DFT results

Q: What does HSE06 + SOC give for the GaAs–Al0.1875Ga0.8125As0.9375Sb0.0625 heterointerface, strained to AlAs0.875P0.125 (001)?
A: The CBO (Al0.1875Ga0.8125As0.9375Sb0.0625 − GaAs) is 0.107 eV, the VBO (GaAs − Al0.1875Ga0.8125As0.9375Sb0.0625) is -0.00971 eV, the calculated energy gap of GaAs is 1.31 eV and the calculated energy gap of Al0.1875Ga0.8125As0.9375Sb0.0625 is 1.41 eV.

Task: estimate the DFT-r2SCAN result for WFeB (space group Pnma).
Answer: density ρ 13.25 g/cm3, signed distance to the hull of all other phases (positive above) 14 meV per atom, cohesive energy E_c 6.58 eV/atom and density of states at the Fermi level 0.57 per eV per atom

Q: What does r²SCAN+rVV10 with HSE06 band edges give for a film of Au (100) on BaHfN2 (001), coincidence cell 2 (remark: this method failed a lab check: a barrier's change between two metals on one substrate)?
A: The Schottky barrier Φ_n is 1.78 eV and the Schottky barrier Φ_p is 0.366 eV.

Q: What does DFT-r2SCAN give for Zr5Ti3N8 (space group R-3m)?
A: The lattice mismatch strain on 4H-SiC(0001) (best symmetry-preserving match) is 2.6 %, the MCIA on 4H-SiC(0001) (mismatch ≤ 2%) is 107 Å², the in-plane strain for the best simple match to a 4H-SiC(0001) substrate without symmetry breaking is 2.6 % and the misfit strain for the best simple match to 4H-SiC(0001) is 2.6 %.

Task: estimate the r²SCAN+rVV10 with HSE06 band edges result for Y2Si2O7 (110) grown on CaF2 (111).
Answer: VBO (Y2Si2O7 − CaF2) 2.09 eV and CBO (Y2Si2O7 − CaF2) -0.786 eV

Q: What does r²SCAN+rVV10 give for ZrTe2 (0001) on a Ta2Se (001) substrate?
A: The ideal work of separation is 0.447 J m-2, the shortest distance across the interface is 3.60 Å and the contact potential V_c is 1.27 eV.

Q: What does r²SCAN+rVV10 with HSE06 band edges give for La2O2Se (0001) grown on cubic HfO2 (110), coincidence cell 2?
A: The VBO (La2O2Se − HfO2) is 1.19 eV and the CBO (La2O2Se − HfO2) is -0.984 eV.

Task: estimate the r²SCAN+rVV10 result for TaB (111) on a Sb2TeSe2 (0001) substrate.
Answer: shortest distance across the interface 2.24 Å